Relaxed structures from a DFT study of interstitial H near the interface of HfO2/SiO2 on Si0.75Ge0.25(001) strained to Si

They can include metastable forms and reference structures, such as a clean host or a free molecule. Learned potentials proposed many of the starting structures, and made any amorphous part.

A periodic cell (Ge44H9Hf66O260Si200, charge -1), relaxed in HSE06:
579
Lattice="10.8885 10.8885 0 -10.8885 10.8885 0 1.0626 -0.3853 38.1647" pbc="T T T"
O -8.033 13.643 0.121
O 2.847 13.638 0.109
O -2.562 8.125 0.16
Si -1.404 9.263 0.208
Si -6.836 14.746 0.245
Si 4.047 14.738 0.233
O -2.562 19.013 0.158
Si -1.403 20.151 0.207
Si 2.009 7.059 0.291
Si -6.811 9.379 0.284
Si 4.081 9.386 0.287
Si 1.599 12.623 0.34
Si 2.004 17.941 0.298
Si 1.608 1.739 0.355
Si -3.673 6.977 0.419
Si -3.672 17.864 0.415
Si -1.744 3.558 0.504
Si -3.385 12.685 0.503
Si 7.5 12.68 0.504
Si -1.742 14.45 0.501
Si 0.26 8.138 1.505
Si 0.259 19.027 1.508
Si 3.07 5.505 1.645
Ge -5.291 8.181 1.641
Ge 5.599 8.181 1.64
Ge -8.046 10.936 1.554
Si -2.368 10.933 1.642
Ge 2.838 10.939 1.553
Si 8.522 10.932 1.643
Si -5.2 13.663 1.627
Si 5.684 13.663 1.623
Si 3.072 16.387 1.643
Ge -2.571 5.381 1.746
Ge -2.571 16.27 1.746
Ge 0.073 2.756 1.779
Ge 0.072 13.642 1.773
Si -6.578 12.255 2.94
Si 4.307 12.257 2.939
Ge 1.561 4.215 3.004
Si -1.06 6.784 2.956
Si -9.359 9.521 2.976
Si 1.528 9.521 2.975
Ge -3.863 9.613 2.977
Ge 7.027 9.613 2.977
Ge 1.562 15.099 3.002
Si -1.061 17.672 2.958
Si -3.967 4.093 3.141
Si -6.546 6.8 3.108
Si 4.343 6.803 3.111
Si -3.964 14.981 3.145
Si -1.114 1.288 3.178
Si -1.114 12.176 3.176
Ge -2.469 8.154 4.341
Ge -2.468 19.042 4.343
Si -2.532 2.715 4.423
Si 0.208 5.51 4.44
Si -7.964 8.2 4.368
Si 2.922 8.201 4.37
Si -5.264 10.932 4.38
Si 5.624 10.932 4.377
Ge -7.943 13.622 4.351
Si -2.53 13.601 4.427
Ge 2.946 13.621 4.354
Si 0.21 16.396 4.439
Si -5.229 5.476 4.516
Si -10.616 10.844 4.472
Si 0.27 10.843 4.472
Si -5.229 16.364 4.517
Si 1.577 6.856 5.75
Si 6.988 12.26 5.747
Si 1.58 17.744 5.748
Si -1.145 4.097 5.774
Si 4.269 4.104 5.778
Si -3.832 6.832 5.819
Si -6.591 9.549 5.764
Si -1.134 9.516 5.768
Si 4.296 9.551 5.763
Si -9.286 12.258 5.798
Si -3.899 12.257 5.75
Si 1.601 12.257 5.799
Si -1.144 14.984 5.776
Si 4.271 14.994 5.778
Si -3.833 17.721 5.818
Si -1.131 20.406 5.766
Si 0.225 2.738 7.15
Ge -2.519 10.89 7.13
Ge 8.373 10.895 7.122
Ge -5.262 13.609 7.139
Ge 5.631 13.614 7.139
Si -2.466 5.474 7.167
Ge 2.917 5.481 7.153
Si -5.215 8.199 7.159
Ge 0.195 8.15 7.168
Si 5.673 8.201 7.156
Si -7.907 10.934 7.16
Si 2.979 10.935 7.162
Si 0.225 13.625 7.153
Si -2.466 16.363 7.166
Ge 2.92 16.372 7.153
Ge 0.2 19.042 7.165
Si -1.133 1.373 8.507
Ge -3.871 4.124 8.538
Si 1.555 4.107 8.54
Si -6.552 6.821 8.528
Si 4.334 6.822 8.525
Si 7.024 9.546 8.545
Ge -9.301 9.574 8.536
Ge 1.583 9.573 8.535
Si -1.137 12.26 8.51
Ge -3.879 15.014 8.532
Si 1.556 14.999 8.538
Si -1.151 6.799 8.593
Si -3.866 9.537 8.557
Si -6.579 12.26 8.579
Si 4.309 12.267 8.573
Si -1.147 17.691 8.585
Si 0.168 0.016 9.896
Ge -2.503 2.7 9.94
Si 2.965 2.798 9.888
Si 0.223 5.449 9.944
Si -5.24 5.477 9.934
Si 5.643 5.479 9.931
Ge -7.901 8.18 9.942
Si -2.515 8.183 9.938
Ge 2.985 8.179 9.939
Si 8.381 8.197 9.919
Si -5.183 10.917 9.931
Si 0.159 10.897 9.897
Si 5.709 10.928 9.918
Ge -2.514 13.592 9.934
Si 2.966 13.692 9.887
Si 0.225 16.344 9.94
Si 1.58 1.397 11.118
Si 1.568 12.292 11.103
Si -1.159 4.108 11.279
Si 4.322 4.123 11.34
Si -3.888 6.827 11.28
Si 1.584 6.811 11.311
Si 6.997 6.852 11.252
Si -1.178 9.548 11.336
Si -6.491 9.553 11.286
Si 4.391 9.572 11.264
Si 9.717 9.555 11.325
Si -1.176 15.014 11.263
Si 4.329 15.012 11.341
Si 1.585 17.704 11.313
Si -3.87 12.238 11.384
Si 7.021 12.239 11.383
Ge 0.215 2.662 12.539
Ge -7.91 10.992 12.5
Ge 2.971 11.004 12.482
Ge 0.184 13.554 12.51
Ge -2.547 5.458 12.68
Si 3 5.549 12.693
Si 0.227 8.183 12.659
Ge 5.709 8.214 12.722
Si -5.212 13.634 12.743
Si 5.681 13.632 12.747
Ge -2.547 16.393 12.656
Si 3.007 16.44 12.688
Si 0.231 19.087 12.657
Ge -5.183 8.183 12.755
Si -2.535 10.867 12.783
Si 8.363 10.87 12.774
Si 1.657 9.606 13.85
Ge 1.581 14.975 13.834
Ge 1.609 4.079 13.886
Si -9.22 9.591 13.873
Si -1.12 6.832 14.035
Si -1.104 12.219 14.031
Si 4.298 12.237 14.043
Si 9.807 12.196 14.034
Si -1.133 17.765 14.036
Si -6.571 12.221 14.055
Si -3.906 15.036 14.118
Si -6.633 6.911 14.202
Si 4.256 6.951 14.157
Si 6.999 14.979 14.165
Ge -3.82 9.518 14.34
Ge 7.06 9.537 14.323
Si 2.682 2.499 15.233
Si 0.04 5.198 15.208
Si 2.646 13.41 15.194
Si -2.164 13.905 15.235
Si 0.053 16.13 15.169
Si 0.574 0.178 15.294
Si -2.153 2.933 15.297
Si 3.286 8.811 15.322
Si 0.562 11.08 15.271
Si 5.853 5.805 15.433
Si -7.61 8.778 15.359
Si -5.803 10.422 15.377
Si 5.084 10.449 15.359
Si -5.024 5.75 15.47
Si -2.59 7.808 15.595
Si 8.281 7.851 15.608
O 1.584 1.39 15.693
O -1.061 4.084 15.747
O 1.576 12.285 15.698
O -1.057 15.026 15.707
O -3.789 6.744 15.844
O 7.099 6.763 15.876
H 0.795 5.814 16.317
H 0.817 16.726 16.283
O 3.058 14.236 16.524
O 3.113 3.227 16.61
O 8.242 12.999 16.62
O -2.724 13.173 16.577
O 0.324 10.256 16.672
O 0.36 21.182 16.722
O 5.091 5.491 16.84
O -8.383 8.684 16.83
O 2.535 8.721 16.805
H -5.562 10.862 16.78
H 5.325 10.874 16.767
O 5.19 16.318 16.914
O -1.911 8.009 17.071
O -1.941 19.005 17.084
Si 1.303 9.383 17.651
Si 1.333 20.309 17.709
O 6.479 14.328 17.886
H -2.402 10.417 18.041
O -4.392 14.567 17.974
Si 2.618 3.358 18.147
O -0.774 5.861 18.139
Si 7.883 13.546 18.107
Si -3.005 13.753 18.061
Si 2.612 14.289 18.078
O -0.756 16.888 18.137
O 1.089 3.932 18.214
Si 5.301 4.732 18.247
O 1.113 14.933 18.225
Si -1.019 7.445 18.314
O 0.401 8.215 18.299
Si 5.38 15.457 18.267
Si -1.065 18.46 18.35
O 0.352 19.231 18.402
O -1.631 14.484 18.522
O -1.656 3.446 18.569
O 2.651 12.789 18.643
O 3.833 4.258 18.761
Si -0.367 4.43 18.799
O 1.909 10.292 18.84
O 3.872 15.062 18.751
Si -0.341 15.455 18.778
O -8.836 10.301 18.856
O -8.167 12.819 18.863
O -3.368 12.548 19.044
O 7.485 12.371 19.117
Si -2.91 11.021 19.274
O 5.908 5.636 19.44
O -4.822 5.32 19.505
Si 2.04 11.696 19.643
O -1.774 7.706 19.733
O -1.894 18.668 19.749
O -4.192 10.177 19.799
Si -8.783 11.646 19.778
O 0.569 12.263 20.039
O 0.567 1.198 20.08
O 6.636 10.073 20.113
O -0.181 4.626 20.373
O -1.707 11.121 20.358
Si 7.535 11.409 20.405
O -0.198 15.632 20.363
O 9.123 11.083 20.6
Si -4.488 4.867 21.033
O 2.925 11.539 20.976
Si -4.549 16.124 20.954
O -7.971 11.478 21.15
Si -0.565 11.931 21.124
Si -0.501 0.95 21.24
O -3.045 4.179 21.237
O -3.129 15.408 21.187
Si -1.791 7.841 21.345
Si -1.701 18.882 21.352
Hf 5.968 8.826 21.469
O 6.381 6.708 21.647
Hf -4.651 9.624 21.599
O 5.219 14.752 21.588
O -5.671 15.13 21.599
O -0.429 19.693 21.711
O 3.148 5.795 21.811
O 7.079 12.05 21.804
O 3.483 16.727 21.821
O -4.584 6.201 21.872
O 4.104 8.244 21.904
O -3.257 8.259 21.948
O -0.781 8.881 21.929
Hf -1.249 15.364 21.945
Hf -1.193 4.367 21.998
O -0.996 13.286 21.979
O -0.839 2.327 22.089
O 1.895 18.784 22.141
O -1.641 6.434 22.175
O 1.502 7.805 22.206
O -6.357 8.377 22.248
O 7.871 8.611 22.18
O -1.651 17.452 22.181
O 2.759 14.126 22.344
O 2.875 3.162 22.415
Si 3.835 4.443 22.385
O 0.054 11.158 22.405
Si 3.911 15.258 22.369
Si 2.952 7.259 22.457
O -3.453 10.881 22.461
O 10.998 11.07 22.526
Si 3.313 18.189 22.488
O 5.363 10.277 22.743
O -5.896 10.73 22.916
Hf 3.072 11.958 22.891
Hf -7.632 11.969 23.085
Hf 0.806 20.073 23.223
O 0.372 4.77 23.334
Hf 0.6 9.252 23.255
O 0.309 15.692 23.28
O 2.536 10.014 23.395
Hf -3.433 6.542 23.45
Hf 7.55 6.721 23.487
O -8.298 10.007 23.637
Hf 6.55 11.742 23.69
O 4.825 12.801 23.742
O 1.48 12.714 23.795
O 1.564 1.815 23.926
O -4.472 16.003 23.941
O 3.764 4.747 24.017
Hf -4.369 11.757 23.959
Hf -0.555 12.451 24.025
O -5.929 13.082 23.989
O 3.823 15.473 24.027
Hf -0.442 1.502 24.128
O -2.061 4.789 24.109
O -4.449 4.893 24.127
O 3.274 7.325 24.143
O -2.597 13.014 24.148
O -2.096 15.812 24.098
O 5.827 7.689 24.166
O 8.393 12.826 24.202
O 3.401 18.102 24.192
Hf -6.427 9.19 24.319
Hf 4.356 9.269 24.298
Hf 1.794 14.723 24.284
Hf 1.832 3.818 24.373
O -4.972 7.544 24.385
O 0.598 18.67 24.714
O 0.522 7.828 24.768
Hf -0.534 6.003 24.878
O -2.184 7.384 24.936
O 10.627 10.595 24.94
O -0.33 10.663 24.861
Hf -0.499 16.921 24.878
O -2.165 18.368 24.948
Hf 4.996 6.005 25.126
O -4.702 10.111 25.121
O 6.167 10.174 25.067
Hf -3.452 14.592 25.134
O 3.647 11.198 25.248
Hf 7.506 14.445 25.244
Hf 5.025 16.77 25.215
O -7.163 11.372 25.365
O 0.049 13.939 25.369
O 0.087 3.057 25.46
O 1.322 5.507 25.634
O 1.339 16.357 25.59
O 6.525 12.562 25.694
O -4.288 12.528 25.933
Hf 4.486 13.082 25.854
O 2.644 13.873 26
O -5.315 15.01 26.048
O 2.694 3.039 26.111
Hf 2.077 7.348 26.112
Hf 2.129 18.195 26.146
O -7.232 8.772 26.177
O 3.654 8.781 26.199
Hf -6.32 13.165 26.176
O 5.53 14.853 26.23
O 6.675 6.29 26.471
O -4.225 6.215 26.577
O 3.694 6.069 26.651
O -2.322 9.734 26.696
O 8.559 9.769 26.709
O 3.695 16.917 26.692
O -1.154 5.962 26.776
O -1.121 16.893 26.76
Hf -2.635 7.539 26.913
Hf 8.266 7.581 26.947
Hf -0.429 10.452 26.916
Hf 6.772 10.629 26.934
O 1.199 9.129 27.007
Hf 10.493 10.419 26.955
Hf -4.117 10.611 27.02
O 1.406 11.67 27.018
O 1.225 19.976 27.023
O 1.425 0.764 27.08
O -2.928 3.721 27.146
Hf -7.894 10.458 27.066
Hf 2.962 10.477 27.085
O -2.934 14.649 27.053
O 9.899 12.333 27.237
O -1.002 12.365 27.203
Hf 0.905 2.701 27.326
Hf 0.878 13.607 27.269
O 4.636 11.8 27.517
O -6.144 11.566 27.635
O 6.462 8.788 27.725
O -4.421 8.765 27.782
Hf -4.438 15.743 27.995
Hf 6.466 15.766 28.125
O 1.847 6.921 28.209
O -0.985 7.894 28.202
O 1.865 17.758 28.21
O -0.97 18.813 28.203
O -5.911 14.182 28.293
O -0.519 3.888 28.399
O 7.22 12.005 28.363
O -0.539 14.799 28.36
O 2.24 3.779 28.504
O -3.571 11.9 28.488
Hf -2.066 13.392 28.538
O 2.211 14.643 28.453
Hf 3.228 5.536 28.616
Hf 8.851 13.359 28.576
Hf 3.314 16.345 28.66
O -2.918 17.026 28.683
O -2.906 6.118 28.769
O 4.844 14.552 28.754
Hf -0.983 5.836 28.913
Hf -0.981 16.741 28.901
O 5.141 6.281 28.983
O -5.734 6.361 29.047
O -8.14 9.659 29.029
O 2.683 9.691 29.033
O -0.335 10.333 29.014
Hf 0.732 8.518 29.127
O 10.599 10.306 29.061
Hf 0.803 19.38 29.13
Hf -5.282 12.602 29.427
Hf 5.554 12.751 29.378
Hf 5.728 8.255 29.537
O 0.894 12.739 29.529
O 0.902 1.854 29.567
Hf -5.158 8.279 29.595
O -3.654 14.337 29.573
O 7.26 14.301 29.614
O 5.345 10.391 29.773
O -5.511 10.425 29.937
O -7.191 12.343 30.095
O 3.701 12.34 30.087
O 0.139 6.919 30.284
Hf 2.335 13.834 30.341
O 0.131 17.82 30.281
Hf 2.351 2.943 30.377
O -1.643 12.784 30.438
O 2.921 5.081 30.534
O 7.327 8.174 30.545
O 9.244 12.723 30.469
O 2.802 15.986 30.537
O -3.546 8.163 30.579
Hf -7.361 10.301 30.706
Hf 3.562 10.309 30.665
Hf -0.041 11.371 30.733
Hf 10.874 11.35 30.763
O -1.384 4.61 30.946
O -1.378 15.52 30.921
O 4.363 8.41 31.035
O 0.83 9.345 31.041
O -6.547 8.417 31.081
O 0.935 20.218 31.053
O 5.838 13.315 31.435
O -5.075 13.377 31.426
Hf -2.995 14.118 31.551
Hf 7.901 14.09 31.585
O 1.929 0.81 31.806
O 1.05 3.681 31.82
O 1.906 11.696 31.771
O 1.04 14.531 31.824
Si -0.328 4.466 32.143
Si -3.205 8.38 32.136
Si 7.686 8.388 32.102
Si -0.327 15.345 32.121
O 3.502 14.263 32.201
O 3.477 3.361 32.252
O -3.843 4.888 32.27
Hf 0.238 7.838 32.295
O -3.83 15.804 32.255
Hf 0.255 18.721 32.29
O 2.367 7.193 32.424
O -1.747 7.82 32.399
O -1.045 10.981 32.438
O -1.741 18.724 32.358
O -3.45 9.927 32.507
O 7.442 9.934 32.479
O 9.866 10.938 32.46
O 2.366 18.068 32.455
Hf 2.489 5.169 32.609
Hf 2.483 16.042 32.619
Si -6.086 13.472 32.702
Si 4.799 13.457 32.682
O 0.326 5.787 32.787
O 3.206 9.814 32.846
O -3.112 12.58 32.793
O 7.811 12.567 32.839
O 0.329 16.664 32.769
O 6.484 7.578 32.934
O -7.675 9.816 32.902
O -4.411 7.564 32.957
O 4.716 5.932 33.112
Hf -6.854 7.918 33.14
Hf 4.036 7.926 33.113
Si -2.509 11.124 33.089
Si 8.398 11.1 33.103
Si 2.712 11.33 33.148
O -6.652 12 33.105
O 4.207 11.996 33.081
O 4.709 16.807 33.126
Si -8.149 11.337 33.187
O -1.13 14.443 33.242
O -1.11 3.547 33.262
Si -4.533 5.909 33.274
Si 6.361 5.926 33.263
O -5.478 14.197 34.032
O 5.401 14.174 34.019
O 0.287 8.688 34.097
O 0.287 19.565 34.095
O 1.913 0.755 34.504
O 1.899 11.629 34.478
O 2.427 5.182 34.575
O 2.409 16.052 34.588
O -3.714 5.81 34.684
O -2.646 10.944 34.715
O 8.245 10.909 34.727
O -3.717 16.716 34.678
Si -0.91 3.398 34.915
Si -0.917 14.294 34.894
O 3.404 7.593 34.976
O 3.398 18.462 35.002
O 0.604 13.735 35.248
O 0.616 2.858 35.269
O -1.633 7.429 35.422
O 8.799 13.343 35.45
O -2.106 13.371 35.441
O -1.269 15.77 35.439
O -1.639 18.327 35.419
O 3.475 2.521 35.526
O -1.274 4.87 35.46
Si -0.139 8.108 35.526
O 3.469 13.386 35.51
Si 5.093 13.646 35.54
Si -0.141 18.994 35.527
Si 1.95 1.932 35.621
Si -2.411 6.028 35.636
Si 2.433 6.429 35.594
Si 1.939 12.804 35.6
Si -5.791 13.667 35.553
Si -2.411 16.923 35.628
Si 2.42 17.301 35.606
Si -3.097 12.113 35.727
Si 7.794 12.092 35.726
O -4.706 12.443 35.687
O 6.186 12.428 35.674
O 0.93 6.955 35.894
O 0.918 17.835 35.903
O -0.081 9.182 36.778
O 5.43 14.64 36.793
O -5.451 14.657 36.807
O -0.079 20.071 36.778
O 1.868 1.234 37.08
O 2.847 5.862 37.066
O -3.026 5.971 37.137
O 1.858 12.114 37.064
O 2.83 16.735 37.081
O -3.02 16.855 37.132
H -5.102 9.568 37.241
H 5.793 9.576 37.247
O -2.783 11.649 37.234
O 8.096 11.638 37.239
H -0.183 3.62 37.358
H -0.185 14.51 37.352
O -6.859 7.894 37.983
O 4.032 7.904 37.98
